Computed values

compound  symmetry  system  functional  remark  result  measured
TaNb2MoCo8  P3m1  -  DFT (PBEsol)  -  average volume per atom 12.1 Å^3/atom  -
Cr3As2O8  P-1  -  MACE-MPA-0 (machine-learned potential)  not the ground state  B0 59 GPa  -
Sr2Pt3ZnGe4  P-4m2  -  DFT (r2SCAN)  -  average volume per atom 19.8 Å^3/atom  -
YRu2Cd3  P6/mmm  -  DFT (LDA)  -  DOS near EF (about ±0.2 eV) 1.041 states/eV per atom  -
LaAu2AlO4  C2/m  -  DFT (PBEsol)  -  average volume per atom 14.7 Å^3/atom  -
KTlCl2  R-3m  -  DFT (LDA)  -  average volume per atom 28.9 Å^3/atom  -
Mg2Sc6O  Fm-3m  -2.4% biaxial strain parallel to (001)  hybrid DFT (HSE06)  -  theoretical Eg 0.00 eV  -
C7H8N4Te  P21  -  MACE-MPA-0+D3(BJ) (machine-learned potential)  -  modulus of rigidity (Hill average) 6.59 GPa; Hill-averaged Young's modulus 17.59 GPa; ν (Hill average) 0.335  -
Fe2Pt7  P-31m  -  MACE-MPA-0 (machine-learned potential)  -  modulus of rigidity (Hill average) 75.70 GPa; Hill-averaged Young's modulus 205.1 GPa; elastic constant C11 340.8 GPa; elastic constant C12 186.3 GPa; elastic constant C13 170.2 GPa; elastic constant C33 384.6 GPa  -
La5YSe4  I4/m  -  DFT (r2SCAN)  -  density ρ 6.096 g cm⁻³; mean distance to the closest neighbouring atom 3.008 Å; a-axis length 9.825 Å; c lattice constant 6.205 Å; mean distance d_avg of the 6 nearest atoms from the Y site 3.172 Å  -
RbCuCrTe2  I-4m2  -  DFT (r2SCAN)  -  average volume per atom 28.7 Å^3/atom  -
MoReS4  Pmmn  -  HSE06+D3(BJ)  -  theoretical Eg 0.00 eV  -
CaH2F4  Fddd  -  hybrid DFT (HSE06)  -  a-axis length 5.576 Å; lattice constant b 10.12 Å; c lattice constant 10.73 Å; density ρ 2.590 g cm⁻³; mean distance to the closest neighbouring atom 1.310 Å  CaH2F4 (phase not stated): density = 2.613 g/cm³
YScS  P4/nmm  -  SCAN  doubtful: it includes the strain energy of another functional's geometry  E_f -1.29 eV per atom  -
C4H4Br2  P-1  -  rVV10  -  direction-averaged hole mass mh (harmonic mean) 2.828 m0  -
RuPtP  F-43m  -  DFT (r2SCAN)  -  E_f -0.53 eV per atom  -
CrFe5Al4  P4/mmm  -  MN15-L  doubtful  DOS near EF (about ±0.2 eV) 1.177 states/eV per atom; spin polarization P close to the Fermi level -71.97 %; largest local magnetic moment (spin contribution) 2.900 μB  -
HgAl4As4Se  R3m  on the lattice of HgGa4As4Se  SCAN  -  direction-averaged hole mass mh (harmonic mean) 0.323 m0  -
YTaO4  Cmc21  +1.5% uniaxial deformation along [001]  DFT (r2SCAN)  doubtful  direction-averaged hole mass mh (harmonic mean) 2.229 m0  -
CaWMnP2  I-4m2  -  DFT (r2SCAN)  doubtful: it relaxed to a cell whose proportions differ from the given one's by over 8%  E_f -0.67 eV per atom  -
TiS5  Cmcm  -  HSE06+D3(BJ)  -  theoretical Eg 0.00 eV  -
Sr2Ni3  P-3m1  -  SevenNet-l3i5 (machine-learned potential)  -  E_f -0.12 eV per atom  -
CaNiO2  P4/mmm  -  LDA+U  -  theoretical Eg 1.79 eV  -
Fe4Pd4Co5  I4/m  -  DFT (PBEsol)  -  density ρ 9.911 g cm⁻³; mean distance to the closest neighbouring atom 2.455 Å; a-axis length 9.341 Å; c lattice constant 3.625 Å; mean distance d_avg of the 12 nearest atoms from the Co site 2.532 Å  -
1T-NbSe2  -  +1.2% uniaxial deformation along [1-100]  rVV10  -  DOS near EF (about ±0.2 eV) 0.659 states/eV per atom; average vF 4.191 10⁵ m/s; elastic strain energy 1.077 meV per atom; uniaxial stress (+ tensile, − compressive) 1.210 GPa  -
CsY2F7  Cmmm  -  TPSSh  -  theoretical minimum vertical band gap 8.465 eV  -
La2Ni4AlSi3  P-4m2  -  BEEF-vdW  -  E_f -0.73 eV per atom  -
NiCo6Ge  P-6m2  +1.5% biaxial strain in the (0001) plane  DFT (LDA)  -  magnetic moment per atom 1.09 μB/atom  -
MnAu6Ag2  C2/m  -2.4% biaxial strain parallel to (100)  DFT (PBEsol)  doubtful  spin polarization P close to the Fermi level -1.26 %; elastic strain energy 10.36 meV per atom  -
HfNi4Li  F-43m  -  hybrid DFT (HSE06)  -  E_f -0.24 eV per atom  -
Ba5Mg  Cmmm  -  r2SCAN+SOC  -  average volume per atom 55.6 Å^3/atom  -
PdPt3Si8  Pm-3m  -  DFT (PBEsol)  -  average volume per atom 15.9 Å^3/atom  -